{"compound": "Ti3CN2", "space_group": "C2/c", "system": "(010) facet, thickness t = 9.0 Å", "method": "PBEsol", "average nearest-neighbour interatomic distance [Å]": 2.045, "film thickness measured between the outermost atomic centers [Å]": 7.567, "separation of the closest pair of atoms [Å]": 1.990}
{"compound": "BaNCSCl", "space_group": "P21/m", "method": "revPBE", "remark": "doubtful: it includes the strain energy of another functional's geometry", "ΔH_f [eV/atom]": -1.06}
{"compound": "Mo2SSe3", "space_group": "P-6m2", "system": "I substituting for Se (site 1 of 3), 5.56% I", "method": "LDA", "remark": "doubtful", "total spin magnetic moment of the cell [Bohr magnetons]": 0.000, "maximum local spin moment [Bohr magnetons]": 0.000}
{"compound": "α-SnO", "system": "freestanding sheet, 5 monolayers", "method": "PBE+D3(BJ)", "average nearest-neighbour interatomic distance [Å]": 2.242, "separation of the outermost nuclei along the surface normal [Å]": 21.45, "mean layer spacing [Å]": 4.778}